Simulation summary

γ-Si₃N₄ (space group Fd3̄m) by DFT (r2SCAN) → volumetric mass density 4.03 g/cc, signed distance to the hull of all other phases (positive above) 161 meV atom⁻¹, cohesive energy Ec 5.86 eV per atom [observed: density = 4.012 g/cm³ (γ (cubic spinel), polycrystal); Si3N4 (α, P31c): cohesive energy = 3993.2 kJ/mol]
Lu2OsCl2 (space group R-3m), no spin by vdW-DF3-opt2 → volumetric mass density 9.26 g/cc, Fermi-level density of states 0.535 per eV per atom
Cs₂AuCl (space group P4/mmm) by r²SCAN+rVV10 → volumetric mass density 5.82 g/cc, signed distance to the hull of all other phases (positive above) 20 meV atom⁻¹, cohesive energy Ec 2.98 eV per atom
YAu₂Zn (space group Fm3̄m) by DFT (r2SCAN) → volumetric mass density 11.68 g/cc, signed distance to the hull of all other phases (positive above) 73 meV atom⁻¹, cohesive energy Ec 3.76 eV per atom, Fermi-level density of states 0.47 per eV per atom
PdCu₂H₂ (space group P3̄m1) by DFT (r2SCAN) → volumetric mass density 8.55 g/cc, cohesive energy Ec 3.26 eV per atom, Fermi-level density of states 0.21 per eV per atom
LaAuBi₂ (space group P4/nmm) by DFT (PBE) → volumetric mass density 11.00 g/cc, signed distance to the hull of all other phases (positive above) 40 meV atom⁻¹, cohesive energy Ec 3.74 eV per atom, Fermi-level density of states 0.41 per eV per atom
CdSn5Te6 (space group R3m) by r²SCAN+rVV10 → volumetric mass density 6.21 g/cc, signed distance to the hull of all other phases (positive above) 18 meV atom⁻¹, cohesive energy Ec 3.11 eV per atom
RbBrF2 (space group C2/m) by r²SCAN+rVV10 → volumetric mass density 3.94 g/cc, signed distance to the hull of all other phases (positive above) -23 meV atom⁻¹, cohesive energy Ec 2.92 eV per atom
LiBeSi (space group P4/nmm) by DFT (PBEsol) → volumetric mass density 1.84 g/cc, Fermi-level density of states 0.25 per eV per atom
LiSr₂ReN₄ (space group I4̄) by DFT (PBE) → volumetric mass density 5.67 g/cc, signed distance to the hull of all other phases (positive above) 151 meV atom⁻¹, cohesive energy Ec 4.91 eV per atom
CdAlBr₄ (space group P3̄) by r²SCAN+rVV10 → volumetric mass density 4.12 g/cc, signed distance to the hull of all other phases (positive above) -7 meV atom⁻¹, cohesive energy Ec 2.94 eV per atom
Sc2OsB2 (space group Immm) by DFT (r2SCAN) → volumetric mass density 7.83 g/cc, signed distance to the hull of all other phases (positive above) 85 meV atom⁻¹, cohesive energy Ec 6.34 eV per atom, Fermi-level density of states 0.49 per eV per atom
Li₂CeI₂Cl₄ (space group C2/m) by r²SCAN+rVV10 → volumetric mass density 3.47 g/cc, signed distance to the hull of all other phases (positive above) 107 meV atom⁻¹, cohesive energy Ec 3.65 eV per atom
ScZrH₆ (space group Pm3̄) by DFT (r2SCAN) → volumetric mass density 4.23 g/cc, signed distance to the hull of all other phases (positive above) 71 meV atom⁻¹, cohesive energy Ec 3.43 eV per atom, Fermi-level density of states 0.19 per eV per atom
CsPbI₃ (space group P6₃/mmc) by r²SCAN+rVV10 → volumetric mass density 5.10 g/cc, signed distance to the hull of all other phases (positive above) 39 meV atom⁻¹, cohesive energy Ec 2.80 eV per atom
Ca₂SbN₃ (space group C2/m) by DFT (r2SCAN) → volumetric mass density 5.05 g/cc, signed distance to the hull of all other phases (positive above) 74 meV atom⁻¹, cohesive energy Ec 4.17 eV per atom
BaTiO₂S (space group P4mm) by DFT (r2SCAN) → volumetric mass density 4.55 g/cc, cohesive energy Ec 5.85 eV per atom
Be₂BrF₃ (space group C2) by DFT (r2SCAN) → volumetric mass density 2.68 g/cc, signed distance to the hull of all other phases (positive above) 23 meV atom⁻¹, cohesive energy Ec 4.82 eV per atom
PbHg₂F₆ (space group Immm) by DFT (r2SCAN) → volumetric mass density 8.81 g/cc, signed distance to the hull of all other phases (positive above) -2 meV atom⁻¹, cohesive energy Ec 2.93 eV per atom
TiAl₂B₄ (space group Immm) by DFT (PBEsol) → volumetric mass density 3.75 g/cc, Fermi-level density of states 0.26 per eV per atom
Hf₄TeSe (space group P6̄m2) by DFT (r2SCAN) → volumetric mass density 11.50 g/cc, signed distance to the hull of all other phases (positive above) 49 meV atom⁻¹, cohesive energy Ec 5.75 eV per atom, Fermi-level density of states 0.28 per eV per atom
LaPdAs₂ (space group P4/nmm) by DFT (r2SCAN) → volumetric mass density 7.48 g/cc, cohesive energy Ec 4.46 eV per atom, Fermi-level density of states 0.903 per eV per atom
Mn₂I₃Br (space group P3m1) by r²SCAN+rVV10 → volumetric mass density 4.98 g/cc, signed distance to the hull of all other phases (positive above) 13 meV atom⁻¹, cohesive energy Ec 3.03 eV per atom
KCrThS₄ (space group I4mm) by r²SCAN+rVV10 → volumetric mass density 4.89 g/cc, signed distance to the hull of all other phases (positive above) 152 meV atom⁻¹, cohesive energy Ec 4.93 eV per atom
KBeB3O6 (space group R3) by DFT (r2SCAN) → volumetric mass density 2.14 g/cc, signed distance to the hull of all other phases (positive above) 54 meV atom⁻¹, cohesive energy Ec 6.27 eV per atom
KZn₂ReN₄ (space group P3) by DFT (r2SCAN) → volumetric mass density 5.24 g/cc, cohesive energy Ec 4.03 eV per atom
Li5Ti3Ge2B5O20 (space group C2) by DFT (r2SCAN) → volumetric mass density 3.18 g/cc, signed distance to the hull of all other phases (positive above) 48 meV atom⁻¹, cohesive energy Ec 5.95 eV per atom
MgHg₃ (space group Imm2) by DFT (r2SCAN) → volumetric mass density 10.99 g/cc, signed distance to the hull of all other phases (positive above) 31 meV atom⁻¹, cohesive energy Ec 0.86 eV per atom, Fermi-level density of states 0.33 per eV per atom
Ac₂PtTl₄In₄ (space group P4/mmm) by DFT (r2SCAN) → volumetric mass density 10.44 g/cc, cohesive energy Ec 3.26 eV per atom, Fermi-level density of states 0.363 per eV per atom
NaLaO₂ (space group R3̄m) by DFT (r2SCAN) → volumetric mass density 5.00 g/cc, signed distance to the hull of all other phases (positive above) 49 meV atom⁻¹, cohesive energy Ec 5.51 eV per atom
RbCdBr3 (space group Pnma) by r²SCAN+rVV10 → volumetric mass density 4.73 g/cc, signed distance to the hull of all other phases (positive above) -24 meV atom⁻¹, cohesive energy Ec 2.78 eV per atom [observed: density = 4.68 g/cm³ (NH4CdCl3 type)]
PbCd2O4 (space group Pbam) by DFT (r2SCAN) → volumetric mass density 8.78 g/cc, signed distance to the hull of all other phases (positive above) -14 meV atom⁻¹, cohesive energy Ec 3.51 eV per atom